| Crystal | System | Functional | Remark | Result |
|---|---|---|---|---|
| wurtzite CoO(0001) with 5.7 bridging OH per nm² (a model of cobalt's native oxide), carrying the product of Mo(CO)6 → Mo(CO)5* + CO | reaction Mo(CO)5* + H2 → Mo(CO)5(H2) (which leaves the surface), cell footprint 1.40 nm², gas pressure set to 10 Pa | transition-state theory on HSE06-D3(BJ)//r²SCAN+rVV10 | not checked against measurements | Ea(from adsorbed state, 250 °C) in the Arrhenius rate law 0.82 eV; log10 k_fwd (k_fwd in s⁻¹, adsorbed reactant) at 250 °C 3.7; log10(k_−1/s⁻¹) for the reverse step at 250 °C 9.8; decadic logarithm of the reaction probability per incident molecule at 250 °C -8.9 |
| bare Cu(111) | reaction Ru(chd)(CO)3 → Ru(chd)(CO)2* + CO* (Ru(chd)(CO)3 = tricarbonyl(1,3-cyclohexadiene)ruthenium) at a full inhibitor layer of acetic acid (bound by AcOH → C2H3O2* + ½ H2; 6.7 per nm²), less one molecule per cell,, 1.48 nm² cell, gas at 10 Pa | transition-state theory on r²SCAN+rVV10 | not checked against measurements; an unconfirmed saddle; with estimated vibrations | Ea(from adsorbed state, 250 °C) in the Arrhenius rate law 1.62 eV; log10 A (s⁻¹), reaction from the adsorbed state, 250 °C 12.5; log10 k_fwd (k_fwd in s⁻¹, adsorbed reactant) at 250 °C -3.1; log10(k_−1/s⁻¹) for the reverse step at 250 °C 3.9; log10 of the gross forward rate per site in s⁻¹ at 250 °C, not corrected for the reverse reaction -11.6 |
| amorphous SiO₂ surface with an OH density of 4.1 nm⁻² | reaction O-H* + HfCl4 → O-HfCl3* + HCl at a full inhibitor layer of (tert-butyl)(dimethylamino)dimethylsilane (bound by SiMe2(tBu)(NMe2) + H* → SiC6H15* + C2H7N; 2.1 per nm²), less one molecule per cell,, cell footprint 1.45 nm², gas pressure set to 10 Pa | transition-state theory on HSE06-D3(BJ)//r²SCAN+rVV10 | not checked against measurements; one patch of a glass that a learned potential made; the slab has a lower form; with estimated vibrations | Ea(from adsorbed state, 250 °C) in the Arrhenius rate law 0.58 eV; log10 k_fwd (k_fwd in s⁻¹, adsorbed reactant) at 250 °C 7.5; log10(k_−1/s⁻¹) for the reverse step at 250 °C 11.4; decadic logarithm of the reaction probability per incident molecule at 250 °C 0.0 |
| O-terminated TiN(111) with 1 ML O on the sites of the next N layer and H on 1/3 of the O atoms | reaction O-H* + HfCl4 → O-HfCl3* + HCl at a full inhibitor layer of 3-hexyne (bound by hexyne + H* → C6H11*; 3.1 per nm²), cell footprint 1.62 nm², gas pressure set to 10 Pa | transition-state theory on optB88-vdW//r²SCAN+rVV10 | not checked against measurements; from a constrained structure, not a true saddle; the true top may be higher; with estimated vibrations | Ea(from adsorbed state, 250 °C) in the Arrhenius rate law 1.60 eV; log10 k_fwd (k_fwd in s⁻¹, adsorbed reactant) at 250 °C -4.5; decadic logarithm of the reaction probability per incident molecule at 250 °C -16.7 |
| amorphous HfO₂ surface with an OH density of 6.7 nm⁻² | reaction C2F3O2* + H2O → CF3COOH + OH* at a full inhibitor layer of CF3COOH (bound by CF3COOH + OH* → C2O2F3* + H2O; 4.2 per nm²), cell footprint 1.19 nm², gas pressure set to 10 Pa | transition-state theory on ωB97M-V//r²SCAN+rVV10 | r2SCAN+rVV10 missed its lab check on layers' densities and losses; a higher saddle may lie on the way; one patch of a glass that a learned potential made | Ea(from adsorbed state, 250 °C) in the Arrhenius rate law 1.65 eV; log10 k_fwd (k_fwd in s⁻¹, adsorbed reactant) at 250 °C -3.3; log10(k_−1/s⁻¹) for the reverse step at 250 °C 11.7; decadic logarithm of the reaction probability per incident molecule at 250 °C -9.3 |
| bare W(110) | reaction TaCl5 → TaCl4* + Cl* at a full inhibitor layer of aniline (bound by aniline → C6H6N* + ½ H2; 2.7 per nm²), less one molecule per cell,, 1.48 nm² cell, gas at 10 Pa | transition-state theory on r²SCAN+rVV10 | not checked against measurements; with estimated vibrations | Ea(from adsorbed state, 400 °C) in the Arrhenius rate law 0.58 eV; log10 A (s⁻¹), reaction from the adsorbed state, 400 °C 13.2; log10 k_fwd (k_fwd in s⁻¹, adsorbed reactant) at 400 °C 8.9; log10(k_−1/s⁻¹) for the reverse step at 400 °C 12.0; log10 of the gross forward rate per site in s⁻¹ at 400 °C, not corrected for the reverse reaction 4.0 |
| amorphous Al₂O₃ surface with an OH density of 7.2 nm⁻² | reaction O-H* + AlMe2(OiPr) → O-AlMe2* + iPrOH (AlMe2(OiPr) = isopropoxodimethylaluminium) at a full inhibitor layer of (dimethylamino)trimethylsilane (bound by SiMe3(NMe2) + H* → SiC3H9* + C2H7N; 2.7 per nm²), cell footprint 1.11 nm², gas pressure set to 10 Pa | transition-state theory on ωB97M-V//r²SCAN+rVV10 | not checked against measurements; one patch of a glass that a learned potential made; the slab has a lower form; the top may be a constrained point on the way into the layer; with estimated vibrations | Ea(from adsorbed state, 250 °C) in the Arrhenius rate law 1.09 eV; log10 k_fwd (k_fwd in s⁻¹, adsorbed reactant) at 250 °C 2.5; log10(k_−1/s⁻¹) for the reverse step at 250 °C 1.9; decadic logarithm of the reaction probability per incident molecule at 250 °C -5.6 |
| bare cubic TaN(100), distorted | reaction [C2H3O2]* + Ta(NMe2)5 → NMe2* + [C2H3O2]Ta(NMe2)4* (Ta(NMe2)5 = pentakis(dimethylamido)tantalum) at a full inhibitor layer of acetic acid (bound by AcOH → C2H3O2* + ½ H2; 5.2 per nm²), 1.54 nm² cell, gas at 10 Pa | transition-state theory on optB88-vdW//r²SCAN+rVV10 | not checked against measurements; a structure isn't fully relaxed; from a constrained structure, not a true saddle; its electronic state is in doubt; the ideal slab's distortion is peculiar to this cell; with estimated vibrations | Ea(from adsorbed state, 250 °C) in the Arrhenius rate law 3.93 eV; log10 k_fwd (k_fwd in s⁻¹, adsorbed reactant) at 250 °C -27.7 |
| bare Ru(0001) slab | reaction Hf(NMe2)4 → C8H23HfN4* + H* (by C-H scission; Hf(NMe2)4 = tetrakis(dimethylamido)hafnium) at a full inhibitor layer of CF3C2H4SH (bound by CF3C2H4SH → C3H4SF3* + ½ H2; 5.7 per nm²), cell footprint 1.57 nm², gas pressure set to 10 Pa | transition-state theory on r²SCAN+rVV10 | not checked against measurements; a surface atom is drawn up, over an unknown barrier; from a constrained structure, not a true saddle; with estimated vibrations | Ea(from adsorbed state, 250 °C) in the Arrhenius rate law 5.06 eV; log10 A (s⁻¹), reaction from the adsorbed state, 250 °C 8.6; log10 k_fwd (k_fwd in s⁻¹, adsorbed reactant) at 250 °C -40.1; decadic logarithm of the reaction probability per incident molecule at 250 °C -55.2 |
| disordered RuO2 layer on Ru(0001), with 3.8 OH per nm² (a model of ruthenium's native oxide) | reaction Ru(chd)(CO)3 → RuC9H8O3* (in which its C bonds to the surface's O; Ru(chd)(CO)3 = tricarbonyl(1,3-cyclohexadiene)ruthenium), 1.57 nm² cell, gas at 10 Pa | transition-state theory on rev-vdW-DF2//r²SCAN+rVV10 | this method missed its lab check on sticking probabilities; a lower, reacted state exists; its electronic state is in doubt; one patch of a glass that a learned potential made | Ea(from adsorbed state, 250 °C) in the Arrhenius rate law 0.32 eV; log10 k_fwd (k_fwd in s⁻¹, adsorbed reactant) at 250 °C 8.6; log10(k_−1/s⁻¹) for the reverse step at 250 °C 7.2; log10 of the gross forward rate per site in s⁻¹ at 250 °C, not corrected for the reverse reaction 1.6 |
| bare TiC(100) surface | reaction RuO4 → RuO3* + O*, cell footprint 1.21 nm², gas pressure set to 10 Pa | transition-state theory on r²SCAN+rVV10 | this method missed its lab check on sticking probabilities; a structure isn't fully relaxed; with estimated vibrations | Ea(from adsorbed state, 250 °C) in the Arrhenius rate law 1.09 eV; log10 A (s⁻¹), reaction from the adsorbed state, 250 °C 13.3; log10 k_fwd (k_fwd in s⁻¹, adsorbed reactant) at 250 °C 2.8; log10(k_−1/s⁻¹) for the reverse step at 250 °C -5.0; decadic logarithm of the reaction probability per incident molecule at 250 °C 0.0 |
| Mo(110), with half a layer of O in threefold hollows (2×1) | reaction [C4H9S]* + HfCl4 → Cl* + [C4H9S]HfCl3 at a full inhibitor layer of butanethiol (bound by BuSH → C4H9S* + ½ H2; 5.0 per nm²), 1.82 nm² cell, gas at 10 Pa | transition-state theory on rev-vdW-DF2//r²SCAN+rVV10 | not checked against measurements; from a constrained structure, not a true saddle; the products lie above the transition state; the top may be a constrained point on the way into the layer; with estimated vibrations | Ea(from adsorbed state, 250 °C) in the Arrhenius rate law 1.48 eV; log10 k_fwd (k_fwd in s⁻¹, adsorbed reactant) at 250 °C -1.6; decadic logarithm of the reaction probability per incident molecule at 250 °C -15.1 |
| model native oxide of Cu: Cu₂O(100), bridging OH coverage 5.6 per nm² | reaction O-H* + HfCl4 → O-HfCl3* + HCl at a full inhibitor layer of 3-hexyne (bound by hexyne + H* → C6H11*; 2.8 per nm²), cell footprint 1.43 nm², gas pressure set to 10 Pa | transition-state theory on HSE06-D3(BJ)//r²SCAN+rVV10 | not checked against measurements; a higher saddle may lie on the way; an unconfirmed saddle; the rate leaves out the wait in a deeper state, so may be far too fast; with estimated vibrations | Ea(from adsorbed state, 250 °C) in the Arrhenius rate law 0.92 eV; log10 k_fwd (k_fwd in s⁻¹, adsorbed reactant) at 250 °C 4.2; decadic logarithm of the reaction probability per incident molecule at 250 °C -0.5 |
| Cl/Si₀.₅Ge₀.₅(100)-(2×1) (two Cl per dimer, one on each atom) | reaction SiCl4 → SiCl3* + Cl* (opening one of the surface's Si-Ge bonds), cell footprint 1.22 nm², gas pressure set to 10 Pa | transition-state theory on optB88-vdW//r²SCAN+rVV10 | r2SCAN+rVV10 missed its lab check on sticking probabilities; one random arrangement of the alloy | Ea(from adsorbed state, 250 °C) in the Arrhenius rate law 2.79 eV; log10 k_fwd (k_fwd in s⁻¹, adsorbed reactant) at 250 °C -14.7; log10(k_−1/s⁻¹) for the reverse step at 250 °C 0.9; log10 of the gross forward rate per site in s⁻¹ at 250 °C, not corrected for the reverse reaction -23.4 |
| amorphous MoO3 with 4.1 OH per nm² (a model of molybdenum's native oxide), carrying the product of O-H* + Ru(tmm)(CO)3 → O-Ru(CO)3(tmm·H)* | reaction Ru(CO)3(tmm·H)* + H2 → RuH(CO)3* + tmm·H2, cell footprint 1.46 nm², gas pressure set to 10 Pa | transition-state theory on r²SCAN+rVV10 | not checked against measurements; one patch of a glass that a learned potential made | Ea(from adsorbed state, 250 °C) in the Arrhenius rate law 1.35 eV; log10 A (s⁻¹), reaction from the adsorbed state, 250 °C 10.3; log10 k_fwd (k_fwd in s⁻¹, adsorbed reactant) at 250 °C -2.7; log10(k_−1/s⁻¹) for the reverse step at 250 °C -1.8; Ea,des of the gaseous product at 250 °C (Arrhenius) 0.73 eV; log10(ν_des / s⁻¹) of the gaseous product at 250 °C 17.2 |
| amorphous Si3N4 with 4.3 NH2 and 4.3 NH per nm², carrying the product of N-H* + Ru(dmpd)2 → N-Ru(dmpd)* + Hdmpd | reaction Ru(dmpd)* + H2 → RuH* + Hdmpd, cell footprint 1.16 nm², gas pressure set to 10 Pa | transition-state theory on optB88-vdW//r²SCAN+rVV10 | not checked against measurements; a spin crossing wasn't calculated; its edge-sharing tetrahedra may be unusually reactive; one patch of a glass that a learned potential made; the precursor's own reaction is doubtful; the saddle covers only part of the step; the slab has a lower form | Ea(from adsorbed state, 250 °C) in the Arrhenius rate law 0.57 eV; log10 k_fwd (k_fwd in s⁻¹, adsorbed reactant) at 250 °C 8.1; log10(k_−1/s⁻¹) for the reverse step at 250 °C 11.6; log10 of the gross forward rate per site in s⁻¹ at 250 °C, not corrected for the reverse reaction -2.7 |
| 4H-SiC(0001) with each outermost Si atom capped by a single OH | reaction O-H* + Ru(PhEt)(Et-chd) → O-Ru(PhEt)(Et-chd·H)* (Ru(PhEt)(Et-chd) = (1-ethyl-1,4-cyclohexadiene)(ethylbenzene)ruthenium), cell footprint 0.98 nm², gas pressure set to 10 Pa | transition-state theory on optB88-vdW//r²SCAN+rVV10 | r2SCAN+rVV10 missed its lab check on sticking probabilities; a lower path may exist; crowded by its periodic images; on the hexagonally stacked one of this polytype's two terraces | Ea(from adsorbed state, 250 °C) in the Arrhenius rate law 1.79 eV; log10 k_fwd (k_fwd in s⁻¹, adsorbed reactant) at 250 °C -4.4; log10(k_−1/s⁻¹) for the reverse step at 250 °C 8.5; log10 of the gross forward rate per site in s⁻¹ at 250 °C, not corrected for the reverse reaction -8.4 |
| bare Co(0001) | reaction CoCp(CO)2 → Co(CO)2* + C5H5* (CoCp(CO)2 = dicarbonyl(cyclopentadienyl)cobalt) at a full inhibitor layer of butanethiol (bound by BuSH → C4H9S* + ½ H2; 6.1 per nm²), 1.47 nm² cell, gas at 10 Pa | transition-state theory on rev-vdW-DF2//r²SCAN+rVV10 | not checked against measurements; from a constrained structure, not a true saddle; the inhibitors move aside, over an unknown barrier; the top may be a constrained point on the way into the layer; with estimated vibrations | Ea(from adsorbed state, 250 °C) in the Arrhenius rate law 4.17 eV; log10 k_fwd (k_fwd in s⁻¹, adsorbed reactant) at 250 °C -28.1; decadic logarithm of the reaction probability per incident molecule at 250 °C -43.5 |
| amorphous WO3 with 4.1 OH per nm² (a model of tungsten's native oxide), carrying the product of O-H* + Ru(cymene)(chd) → O-Ru(chd)(cymene·H)* | reaction Ru(chd)(cymene·H)* + H2 → RuH(chd)* + cymene·H2 (with further changes of bonds), 1.46 nm² cell, gas at 10 Pa | transition-state theory on r²SCAN+rVV10 | not checked against measurements; a lower path may exist; one patch of a glass that a learned potential made | Ea(from adsorbed state, 250 °C) in the Arrhenius rate law 1.08 eV; log10 A (s⁻¹), reaction from the adsorbed state, 250 °C 11.2; log10 k_fwd (k_fwd in s⁻¹, adsorbed reactant) at 250 °C 0.9; decadic logarithm of the reaction probability per incident molecule at 250 °C -11.5 |